DFT results

PBEsol predicts that SrPb3Ba2B2N6 [I4mm] (remark: doubtful: the cell and its end members may not have kept one structure) has a ΔH_mix relative to Sr2BaBN3 (P4/mmm) and Pb2BaBN3 (P4/mmm) of -34.04 meV/atom.